[r²SCAN ΔSCF] sapphire (Al₂O₃), Ni substitutional on Al (Ni_Al), charge +1, atom: Ni with 6 O at 1.88 to 1.90 Å, part of the defect (remark: such values missed their lab check, which had only other elements): initial-state contribution to the Ni 2p core-level shift relative to interstitial Ni in charge state 0 = 9.29 eV
[r²SCAN ΔSCF] baddeleyite-type HfO₂, interstitial Ni atom (Niᵢ), charge 0, atom: Ni with 4 O at 1.87 to 2.31 Å and 5 Hf at 2.59 to 2.75 Å, part of the defect (remark: such values missed their lab check, which had only other elements): initial-state contribution to the Ni 2p core-level shift relative to interstitial Ni in charge state +2 = -3.44 eV